With r²SCAN, we obtain for an O atom (bonded to 3 Ga; 3.84 Å from the defect) at an O vacancy (charge 0; the missing O was bonded to 2 Ga and 2 Zn; nearest metals Ga at 1.5 Å, Ga at 1.7 Å, Zn at 2.5 Å, Zn at 2.6 Å and Ga at 3.3 Å) in amorphous GaZnO_x (Ga/Zn = 5/1) (remark: not checked against measurements; a learned potential made the glass; with the core hole its sign may differ) an O 1s binding energy shift in the initial-state approximation, relative to the O mean in the pristine film of 0.04 eV and an initial-state contribution to the O 1s binding energy shift, referenced to the same atom with no defect present of -0.11 eV.

With rev-vdW-DF2//r²SCAN+rVV10, we obtain for the reaction OH* + MeSH → SMe* + H2O (MeSH = methanethiol) on non-crystalline HfO2 with 6.7 surface OH groups per square nanometer (1.19 nm² cell) (remark: r2SCAN+rVV10 missed its lab check on barriers; an unconfirmed saddle; one patch of a glass that a learned potential made; the saddle may be that of another motion) an energy barrier with respect to the adsorbed state of 0.43 eV and an apparent activation energy relative to the separated reactants of -0.33 eV.

Calculations on a 5-layer stack of WS2 in AbA BcB CaC AbA CaC stacking (sites lettered from the bottom, anions in capitals) with rev-vdW-DF2 with spin-orbit coupling (remark: not checked against measurements) yield a change in average atomic-site electrostatic potential from layer 1 to layer 2 (numbered from the bottom up) of -51.7 mV, a change in average atomic-site electrostatic potential from layer 2 to layer 3 (numbered from the bottom up) of -60.7 mV, a change in average atomic-site electrostatic potential from layer 3 to layer 4 (numbered from the bottom up) of -59.8 mV and a change in average atomic-site electrostatic potential from layer 4 to layer 5 (numbered from the bottom up) of 50.7 mV.

Calculations on a full inhibitor layer of trichloro(propyl)silane (bound by Si(nPr)Cl3 → SiC3H7* + 3 Cl*) on pristine Mo(110) (1.54 nm² cell, 2.0 molecules per nm²) with rev-vdW-DF2//r²SCAN+rVV10 (remark: r2SCAN+rVV10 missed its lab check on layers' densities and losses; the first product reacted further) yield a mean energy of reaction per molecule of -5.10 eV and a ΔEr of re-attaching the weakest-held molecule of -4.54 eV.

With ωB97X-D3(BJ), we obtain for gaseous Zn(OH)(iPr-amd)⁺ (doublet, cation of: (N,N'-diisopropylacetamidinato)(hydroxo)zinc) an energy of zero-point vibrations of 7.011 eV.

Calculations on Ta4F20 in the solid state (molecular crystal, space group C2/m, 1 formula unit per primitive cell) with r²SCAN+rVV10//rev-vdW-DF2 (remark: the same calculation in rev-vdW-DF2 missed its lab check on differences between like compounds; melting and decomposition are ignored; a very soft mode may overstate the entropy and pressure) yield a log10 of the vapor pressure in Pa at 0 °C of -7.8, a log10 of the vapor pressure in Pa at 25 °C of -5.9, a log10 of the vapor pressure in Pa at 50 °C of -4.3, a log10 of the vapor pressure in Pa at 100 °C of -1.8 and a T_sub at a vapor pressure of 1 Torr of 479 K.

Calculations on an O vacancy in amorphous In-Zn oxide (In:Zn = 1:1) (162-atom sample no. 5) with HSE06 + transition-state theory with r²SCAN prefactors (remark: a learned potential made the glass; not checked against measurements; corrected for the glass's own relaxation) yield a log₁₀ Dq (cm² s⁻¹), q = +2, at 100 °C of -18.2, a log₁₀ Dq (cm² s⁻¹), q = +2, at 200 °C of -14.9, a log₁₀ Dq (cm² s⁻¹), q = +2, at 300 °C of -12.8 and a log₁₀ Dq (cm² s⁻¹), q = +2, at 400 °C of -11.3.

With LDA on rescaled PBEsol geometries, we obtain for scandium trialuminide(223) surface (L12 structure, unreconstructed, vicinal to (111), lowest-energy edge termination in PBEsol at midway chemical potentials, whose least coordinated atom is Sc with 7 neighbours, with 0.33 more Sc atoms per period than the crystal and its terraces would have) (remark: not checked against measurements) a work function φ of 4.22 eV.

With scalar-relativistic CCSD(T), we obtain for an isolated neutral O–Kr atom pair (lowest electronic state found, head-on collision, by centre-of-mass energy) (remark: not checked against measurements) a turning-point distance for a collision energy of 1000 eV of 0.420 Å and a turning-point distance for a collision energy of 3000 eV of 0.2717 Å.

Calculations on TiCl4 + SiH(CH3)3 → TiHCl3 + SiCl(CH3)3 (gas-phase ligand exchange) with ωB97X-D3(BJ) yield a bond length r(Ti–Cl) (reactant 1, reacting bond) of 2.16 Å, a Ti–Cl Mayer bond order in the first reactant (reacting bond) of 1.20, a Hirshfeld charge of Ti in the first reactant of 0.42 e, a d(Si–H) of the reacting bond in the second reactant of 1.49 Å, a Mayer bond index for the Si-H bond that reacts in the second reactant of 0.94 and a q(Si) (Hirshfeld, second reactant) of 0.36 e.

Calculations on the B-substituted (112)[1-10] STGB (Si site) of C11b MoSi2 (1.22 solute atoms per nm²) with PBEsol + Landauer transport (remark: the same calculation in r2SCAN missed its lab check on pure metals' clean boundaries; may not be converged; sensitive to the cell, as the crystal has few channels) yield a solute contribution to the specific grain boundary resistance of 3.5 fΩ m², a specific resistance (resistance × area) of 17.2 fΩ m², a mean electron reflectivity of 71.3 % and an area-normalised Landauer conductance, G/A of 0.04145 ×10¹⁵ S/m².

With r²SCAN, we obtain for an O atom (bonded to 4 In; 3.24 Å from the defect) at interstitial H (charge +1; as a hydroxyl; nearest metals Ga at 2.5 Å, In at 2.5 Å, In at 2.5 Å, Zn at 2.7 Å and In at 3.3 Å) in amorphous indium gallium zinc oxide with an atomic ratio of In:Ga:Zn = 4:1:1 (remark: such values missed their lab check; a learned potential made the glass) a ¹⁷O quadrupole coupling constant (C_Q) of 2.40 MHz and an EFG tensor asymmetry of 0.66.

Calculations on an O atom (neighbours Ga at 1.88 Å (which has 4 O), Zn at 2.03 Å (4 O), Zn at 2.05 Å (4 O); 3.58 Å from the defect) at an O vacancy (charge +2; the missing O was bonded to 1 In and 2 Ga; nearest metals In at 1.8 Å, Ga at 2.1 Å, Ga at 2.9 Å, Zn at 3.2 Å and Ga at 3.3 Å) in amorphous indium gallium zinc oxide with an atomic ratio of In:Ga:Zn = 1:2:1 with r²SCAN (remark: such values missed their lab check; a learned potential made the glass) yield a ¹⁷O quadrupole coupling constant (C_Q) of -2.53 MHz and an EFG tensor asymmetry of 0.77.

With a collision-limit estimate on CCSD(T)//PBE0-D3(BJ), we obtain for the gas-phase reaction GeCl3(NMe2) → GeCl2(NMe2) + Cl (remark: not checked against measurements) an upper bound on log10(k∞/s⁻¹) at 200 °C of -23.7, an upper bound on log10(k∞/s⁻¹) at 300 °C of -16.6 and an upper bound on log10(k∞/s⁻¹) at 400 °C of -11.5.

With r²SCAN+rVV10, we obtain for Al0.75Sc0.25N in the flat-layer P6_3/mmc-type hexagonal structure (planarity imposed), cation sites 18.8% occupied by Ge and 6.25% vacant for charge neutrality (stress-free, one quasi-random Al24Sc12Ge9N48 cell) an average Bader charge of Al of 2.51 e, an average Bader charge of Ge of 2.10 e, an average Bader charge of Sc of 1.90 e and an average Bader charge of N of -2.12 e.

Calculations on electron-impact dissociative attachment of TaOI gas forming TaI and O⁻ with PBE0-D3(BJ)//ωB97X-D3(BJ) (remark: not checked against measurements; a ground state's spin is unsure) yield a thermodynamic threshold (T = 0 K) of 6.75 eV.

Calculations on electron-impact dissociative attachment of CFBr2I gas forming CFBrI and Br⁻ with r²SCAN-D4//ωB97X-D3(BJ) (remark: not checked against measurements) yield a thermodynamic threshold (T = 0 K) of -0.99 eV.

With HSE06, we obtain for interstitial O in bixbyite In2O3 (Ia-3) (net spin 1 μB at charge -1 and 0 μB at charge -2) (remark: one charge is never the lowest (negative U); the host also self-traps holes; such values missed their lab check) a FWHM at 0 K of the luminescence from hole capture by a centre of charge -2 of 0.40 eV.

With ωB97M-V//ωB97X-D3(BJ), we obtain for the gas-phase ion-pair formation e⁻ + Hf(MeCp)(NMe2)2 → Hf(MeCp)(NMe2)⁺ (rearranged) + NMe2⁻ + e⁻ (remark: not checked against measurements) a thermodynamic threshold (T = 0 K) of 8.87 eV.

With r²SCAN-D4//ωB97X-D3(BJ), we obtain for the gas-phase dissociative ionization e⁻ + c-C4H2F4 → C4HF4⁺ (SMILES FC1(F)[C]=CC1(F)F) (rearranged) + H + 2 e⁻ (parent molecule: 3,3,4,4-tetrafluorocyclobutene) a thermodynamic threshold (T = 0 K) of 12.26 eV.

With r²SCAN+rVV10, we obtain for ZrO2 + 3.12 at.% Be (cation basis), orthorhombic Pbca, antipolar, with 1.56% of O sites empty to balance the dopant charge (stress-free, one quasi-random Zr31BeO63 cell) an average Bader charge of Be of 1.76 e, an average Bader charge of Zr of 2.69 e and an average Bader charge of O of -1.35 e.

Calculations on N_O in indium gallium zinc oxide (P2/m, #10) (with its cations ordered, on the O site with 2 Ga + 2 Zn neighbours at a mean 1.99 Å, net spin 2 μB at charge +1 and 1 μB at charge 0, in a metastable form at charge 0) with HISS (remark: one charge is never the lowest (negative U)) yield an offset ΔQ of the potential energy curve minima for charge states +1 and 0 of 2.49 amu^½ Å and a largest single-atom relaxation between charge states +1 and 0 of 0.15 Å.

Calculations on an isolated pair of neutral Mg and Cd atoms (lowest electronic state found, spin-unrestricted) with scalar-relativistic r²SCAN yield a S² expectation value at an internuclear distance of 0.2 Å of 0.00, a S² expectation value at an internuclear distance of 0.25 Å of 0.00, a S² expectation value at an internuclear distance of 0.3 Å of 0.00, a S² expectation value at an internuclear distance of 0.35 Å of 0.00, a S² expectation value at an internuclear distance of 0.4 Å of 2.01 and a S² expectation value at an internuclear distance of 0.45 Å of 2.01.

Calculations on a surface N atom (bonded to H and 3 Ta, and to Hf of the adsorbate; 0.1 Å above the adsorbate-free surface's top heavy atom; one of 2 alike) beside the adsorbed product of the step N-H* + HfCl4 → N-HfCl3* + HCl on θ-TaN(0001), with a full layer of NH in the places of the next N (coverage 1.12 per nm²) with RPBE ΔSCF on r²SCAN+rVV10 geometries (remark: its lab check passed, but had no case like this; an idealized termination; the slab is probably too thin, so it may be 0.4 eV off; the product may have lower forms) yield a N 1s BE (vs. EF, one-point calibration to experiment) of 397.08 eV and a binding energy offset of the nitrogen 1s photoemission peak from the substrate's own peak of -0.94 eV.

With r²SCAN, we obtain for Si_B in zinc-blende boron nitride (charge -1) (remark: such values missed their lab check) an initial-state N 1s core-level binding energy shift relative to the pristine crystal, averaged over 2 atoms at 1.7 Å from the defect center (lower value of 2 inequivalent site types at that distance) of -0.71 eV, a N 1s BE(defective) − BE(pristine), initial state only, single atom, higher-valued of 2 kinds of site at 1.7 Å from the defect centre of -0.38 eV, an initial-state ΔBE(N 1s) vs. defect-free crystal (single atom at r = 1.8 Å from defect center) of -0.38 eV and an initial-state N 1s BE shift vs. the perfect crystal (avg. of 2 atoms, 3.9 Å from defect center) of -2.38 eV.

Calculations on one Br atom captured by the Al monovacancy in copper dialuminide (I4/mcm, #140) (Br next to 6 Al and 4 Cu, including the vacancy's formation, Br taken from Br2 gas, removed Al referred to the pure element) with RPBE on rescaled r²SCAN geometries (remark: not checked against measurements) yield an E_sol (no ZPE) of 1.92 eV and a solution energy including r2SCAN zero-point energy of 1.93 eV.

Calculations on an isolated neutral Zr–Ag atom pair (lowest electronic state found) with scalar-relativistic r²SCAN yield a HOMO energy at 0.7 Å of -3.88 eV, a HOMO energy at 0.8 Å of -3.15 eV, a HOMO energy at 0.9 Å of -3.24 eV, a HOMO energy at 1 Å of -3.64 eV, a HOMO energy at 1.1 Å of -3.95 eV and a HOMO energy at 1.2 Å of -3.86 eV.

With RPBE//rev-vdW-DF2, we obtain for the reaction Ni(tmeda)Cl2(g) + 2 SiH2Cl2(g) → NiSi(s) + tmeda(g) + SiCl2(g) + 4 HCl(g) (tmeda: tetramethylethylenediamine) (remark: this method missed its lab check, putting depositions too far uphill) a ΔEel for the reaction of 2.15 eV, a free energy of reaction, ΔGr, at 200 °C and a partial pressure of 1 bar for each gas of -0.16 eV, a free energy of reaction, ΔGr, at 300 °C and a partial pressure of 1 bar for each gas of -0.60 eV and a free energy of reaction, ΔGr, at 400 °C and a partial pressure of 1 bar for each gas of -1.03 eV.

Calculations on gaseous cyclo[C(CO)CHCHCHCH] with PBE0-D3(BJ) yield a dipole moment μ of 0.07 D, a HOMO eigenvalue of -6.46 eV, a calculated H-L gap of 4.95 eV, a zero-point vibrational energy of 211.0 kJ mol⁻¹ and a S°(298 K) of 311 J/(mol K).

With ωB97M-V/SMD//B3LYP-D4, we obtain for water attack on cluster-modeled In2O3 (In(OH)F(H2O)-OIn(OH)2(H2O)) with In-O bond rupture in aqueous solution (3 further explicit waters, in pure water, hydrolysis) (remark: this method missed its lab check; the metal has fewer neighbors than in many solids, so may react far more easily than its film; the metal may hold too few waters; ωB97M-V's barriers on metals are below measured ones; forms with a further bridge, which can be much lower, were left out) a ΔG‡ component at 25 °C from the electronic energy in vacuum of 10.0 kJ mol⁻¹, a continuum solvation contribution to ΔG‡ at 25 °C of 32.6 kJ mol⁻¹, a ΔZPVE term in ΔG‡ (25 °C) of 2.1 kJ mol⁻¹, a thermal enthalpy contribution to ΔG‡ at 25 °C of -2.8 kJ mol⁻¹ and a contribution of the entropy of activation to ΔG‡ at 25 °C (−TΔS‡) of 4.4 kJ mol⁻¹.

With PBEsol, we obtain for the band of the rock of SiH3 bonded to Ge (2 modes per cell) at the reacting site after the step SiH4(g) → SiH3* + H* (at the two atoms of one dimer (bare Ge and bare Ge)) on Si(001)-2×1 with all other surface sites capped by H (2.4 nm² cell) (remark: the product may have lower forms) an intensity-weighted harmonic frequency ΣI_iω_i/ΣI_i of 478 cm-1.

Calculations on As on Si's site next to a vacancy of C in 4H-SiC (P63mc) (4H polytype, charge -1, on the C site with 4 Si at 1.89 Å and the Si site with 4 C at 1.89 to 1.90 Å, atom: As with 3 C at 1.99 to 2.00 Å, part of the defect) with r²SCAN (remark: the vacancy's electrons may be shared out unevenly) yield a net Bader charge on As in the ground state of 0.69 e.